Simulation summary

compound  symmetry  case  theory  result
Bi2Te2S  No. 160  -  RPBE+D3  formation energy -0.3 eV per atom
WTcO6  P4/mmm  -  PBEsol  density of states within about 0.2 eV of the Fermi level 0.189 states/eV per atom
Cd2AlIn3O8  No. 166  (0001)-plane biaxial strain: +3.6%  PBE  mean electron effective mass 0.15 electron masses
WMoTe4  -  freestanding sheet  PBEsol  electron affinity 3.7 eV
cassiterite (stannic oxide)  -  +2.25% [100]/[001] shear strain  r²SCAN+D3(BJ)-ATM  energy relative to the unstrained cell 1.909 meV/atom; shear stress 2.256 GPa
CdGeTi2O6  R3  -  SevenNet-l3i5 (machine-learned potential)  volume 13 Å³ per atom
hcp tantalum metal  -  -  r2SCAN  density of states within about 0.2 eV of the Fermi level 1.238 states/eV per atom; mean Fermi velocity 4.838 10⁵ m/s; energy relative to the bcc structure 294.6 meV/atom
pyrochlore Pb2Nb2O7  -  -  PET-OMAD-S (machine-learned potential)  volume 14 Å³ per atom
NbW6  No. 12  +3% biaxial (001) strain at constant perpendicular cell length  WC  density of states within about 0.2 eV of the Fermi level 0.390 states/eV per atom
Ge7Si  No. 156  -  SevenNet-0 (machine-learned potential)  lowest optical phonon at the zone centre (negative if imaginary) 40.74 cm⁻¹
Ni4SiGe3  No. 6  +2.4% [001]/[100] shear strain  WC  density of states within about 0.2 eV of the Fermi level 0.285 states/eV per atom
Ge3C5  No. 215  -  GFN1-xTB (tight binding)  lowest optical phonon at the zone centre (negative if imaginary) 197.9 cm⁻¹